When yttrium substituting for silicon (Y_Si) in 4H-SiC (4H polytype, charge 0, spin 1/2, on the quasi-cubic site of Si, about Cs symmetry, nucleus: C with 3 Si at 1.85 to 1.88 Å and 1 Y at 2.23 Å, with the most spin) is calculated with r²SCAN on HSE06 geometries, the net spin on the atom (in its Voronoi cell) is 0.532 electrons.
When the dissociation of adsorbed CH3CH2OH into adsorbed CH3CH2O and H on Rh(111) is calculated with harmonic transition-state theory on r²SCAN+rVV10//rev-vdW-DF2 (remark: the same calculation in rev-vdW-DF2 missed its lab check on barriers; the slab's lower magnetic state isn't used), the log10 of the forward rate constant in s⁻¹ (200 °C) is 6.0, the log10 of the forward rate constant in s⁻¹ (300 °C) is 7.2, the log10 of the forward rate constant in s⁻¹ (400 °C) is 8.0, the log10 of the backward rate constant in s⁻¹ (300 °C, per site at unit coverages) is 3.8 and the log10 of the reaction probability per collision from the gas (300 °C) is -1.2.
When gaseous TaCl5(PH3) (name: pentachloro(phosphine)tantalum) is calculated with ωB97M-V//ωB97X-D3(BJ), the change in the anion's energy on relaxing from the neutral's geometry is -0.39 eV.
When F on S's site in free-standing monolayer 1T-HfS2 is calculated with r²SCAN+rVV10 + SOC (remark: a shallow level, mostly set by the cell's size; depends on the cell's size; such values missed their lab check), the transition level above valence band (+1/0) is 1.36 eV, the transition level below conduction band (+1/0) is 0.20 eV and the transition level relative to the vacuum level (+1/0) is -5.28 eV.
We ran r²SCAN ΔSCF on r²SCAN+rVV10 geometries on a C atom (in C8H11O2Si; bonded to 2 C and Si) of the adsorbed product of the step N-H* + SiPh(OMe)3 → N-SiPh(OMe)2* + MeOH on NH2- and NH-covered beta-phase Si3N4(0001) (6.0 and 6.0 per nm², respectively) (surface coverage 0.67 nm⁻²) (remark: not checked against measurements; the product may have lower forms) and found that its core-level C 1s binding-energy shift (relative to C bonded to 2 C and Si in gaseous SiPh(OMe)3) is -1.12 eV, its initial-state part of the C 1s shift (relative to C bonded to 2 C and Si in gaseous SiPh(OMe)3) is -0.30 eV and its final-state (screening) part of the C 1s shift (relative to C bonded to 2 C and Si in gaseous SiPh(OMe)3) is -0.82 eV.
We ran LAK on r²SCAN geometries on an In atom (bonded to 5 O; 3.92 Å from the defect) at an O vacancy (charge +2; the missing O was bonded to 2 In and 1 Ga; nearest metals In at 2.1 Å, In at 2.2 Å, Ga at 2.2 Å, In at 3.2 Å and In at 3.9 Å) in amorphous 4:1:1 indium-gallium-zinc oxide (remark: such values missed their lab check, which had only other elements; a learned potential made the glass) and found that its quadrupole coupling C_Q of ¹¹⁵In is 244 MHz.
When a potassium interstitial (K_i) in 2H-WS2 is calculated with r²SCAN+rVV10 with HSE06 band edges + a hydrogenic model with r²SCAN's band mass (remark: a lower state may be missing), the transition level above valence band (+1/0) is 1.50 eV and the transition level below conduction band (+1/0) is 0.08 eV.
When a C atom (in C2H5Zn; bonded to 2 H, C and Zn) of reacted ZnEt2 (split into C2H5Zn (on O) and C2H5 (on Al)) on amorphous Al2O3 with 7.2 OH groups/nm² (surface coverage 0.45 nm⁻²) is calculated with HSE06 ΔSCF on r²SCAN+rVV10 geometries (remark: not checked against measurements; one small patch, and a learned potential made the glass; the surface is metastable, as it has a lower form; other products may be lower), the core-level C 1s binding-energy shift (relative to C bonded to 2 H, C and Zn in gaseous ZnEt2) is -0.97 eV.